DFT results

| Formula | Space group | System | Theory | Remark | Result |
|---|---|---|---|---|---|
| ZrC | No. 225 | Re impurity, rich limits from the elemental reference phases or the onset of spontaneous vacancy formation, neglecting secondary compound phases | RPBE on r2SCAN geometries | not checked against measurements | equilibrium interstitial diffusion activation energy Q in the Zr-rich limit, measured from its lowest-energy site 6.92 eV; equilibrium interstitial diffusion activation energy Q in the C-rich limit, measured from its lowest-energy site 7.79 eV |
| Ni₂Si | No. 62 | Li impurity, rich limits from the elemental reference phases or the onset of spontaneous vacancy formation, neglecting secondary compound phases | r²SCAN | not checked against measurements | equilibrium interstitial diffusion activation energy Q in the Ni-rich limit, measured from its lowest-energy site 4.06 eV; equilibrium interstitial diffusion activation energy Q in the Si-rich limit, measured from its lowest-energy site 3.87 eV |
| Ta2C | P-3m1 | dissolved Ir, rich limits set by the pure elements or spontaneous vacancies, ignoring other compounds | optB86b-vdW on r2SCAN geometries | not checked against measurements | equilibrium interstitial diffusion activation energy Q in the Ta-rich limit, measured from its lowest-energy site 6.79 eV; equilibrium interstitial diffusion activation energy Q in the C-rich limit, measured from its lowest-energy site 7.79 eV |
| Zr | P63/mmc | dissolved Be | optB86b-vdW on r2SCAN geometries | the same calculation in r2SCAN missed its lab check | equilibrium E_a for interstitial diffusion, from the ground-state site 1.30 eV |
| TaN | No. 189 | Li impurity, rich limits from the elemental reference phases or the onset of spontaneous vacancy formation, neglecting secondary compound phases | RPBE on r2SCAN geometries | not checked against measurements; may not be converged with the cell's size; this route is in doubt | equilibrium interstitial diffusion activation energy Q in the Ta-rich limit, measured from its lowest-energy site 5.35 eV; equilibrium interstitial diffusion activation energy Q in the N-rich limit, measured from its lowest-energy site 7.32 eV |
| NiSi₂ | No. 225 | Na impurity, rich limits from the elemental reference phases or the onset of spontaneous vacancy formation, neglecting secondary compound phases | r²SCAN | not checked against measurements | equilibrium interstitial diffusion activation energy Q in the Ni-rich limit, measured from its lowest-energy site 5.09 eV; equilibrium interstitial diffusion activation energy Q in the Si-rich limit, measured from its lowest-energy site 4.92 eV |
| Pd₂Si | No. 189 | Cd impurity, rich limits from the elemental reference phases or the onset of spontaneous vacancy formation, neglecting secondary compound phases | r²SCAN | not checked against measurements; this route is in doubt | equilibrium interstitial diffusion activation energy Q in the Pd-rich limit, measured from its lowest-energy site 5.55 eV; equilibrium interstitial diffusion activation energy Q in the Si-rich limit, measured from its lowest-energy site 4.41 eV |
| HfN | No. 225 | Ir impurity, rich limits from the elemental reference phases or the onset of spontaneous vacancy formation, neglecting secondary compound phases | optB86b-vdW on r2SCAN geometries | not checked against measurements | equilibrium interstitial diffusion activation energy Q in the Hf-rich limit, measured from its lowest-energy site 7.19 eV; equilibrium interstitial diffusion activation energy Q in the N-rich limit, measured from its lowest-energy site 7.33 eV |
| NbSi₂ | No. 180 | W impurity, rich limits from the elemental reference phases or the onset of spontaneous vacancy formation, neglecting secondary compound phases | PBEsol on r2SCAN geometries | not checked against measurements | equilibrium interstitial diffusion activation energy Q in the Nb-rich limit, measured from its lowest-energy site 5.27 eV; equilibrium interstitial diffusion activation energy Q in the Si-rich limit, measured from its lowest-energy site 7.24 eV |
| CoSi2 | Fm-3m | dissolved Pd, rich limits set by the pure elements or spontaneous vacancies, ignoring other compounds | r²SCAN | not checked against measurements; this route is in doubt | equilibrium interstitial diffusion activation energy Q in the Co-rich limit, measured from its lowest-energy site 2.89 eV; equilibrium interstitial diffusion activation energy Q in the Si-rich limit, measured from its lowest-energy site 3.53 eV |
| HfC | Fm-3m | dissolved Ge, rich limits set by the pure elements or spontaneous vacancies, ignoring other compounds | PBEsol on r2SCAN geometries | not checked against measurements | equilibrium interstitial diffusion activation energy Q in the Hf-rich limit, measured from its lowest-energy site 7.64 eV; equilibrium interstitial diffusion activation energy Q in the C-rich limit, measured from its lowest-energy site 6.42 eV |
| TiC | No. 225 | Rh impurity, rich limits from the elemental reference phases or the onset of spontaneous vacancy formation, neglecting secondary compound phases | r²SCAN | not checked against measurements | equilibrium interstitial diffusion activation energy Q in the Ti-rich limit, measured from its lowest-energy site 6.07 eV; equilibrium interstitial diffusion activation energy Q in the C-rich limit, measured from its lowest-energy site 6.87 eV |
| MoN | No. 62 | In impurity, rich limits from the elemental reference phases or the onset of spontaneous vacancy formation, neglecting secondary compound phases | RPBE on r2SCAN geometries | not checked against measurements; the perfect host can distort, which makes this less sure; this route is in doubt | equilibrium interstitial diffusion activation energy Q in the Mo-rich limit, measured from its lowest-energy site 10.12 eV; equilibrium interstitial diffusion activation energy Q in the N-rich limit, measured from its lowest-energy site 10.56 eV |